Formula & System & Theory & Remark & Quadrupole coupling C_Q of ¹⁷O [MHz] & Field-gradient asymmetry η \\
\hline
amorphous In-Ga-Zn oxide (In:Ga:Zn = 1:2:1) & O atom (neighbours Ga at 1.82 Å (which has 4 O), Ga at 1.85 Å (4 O), In at 2.30 Å (4 O); 3.62 Å from the defect) at an O vacancy (charge 0; the missing O was bonded to 1 In and 3 Ga; nearest metals Ga at 1.4 Å, In at 2.0 Å, Ga at 2.3 Å, Ga at 2.6 Å and Ga at 3.5 Å) & LAK on r2SCAN geometries & such values missed their lab check; a learned potential made the glass & 5.44 & 0.70 \\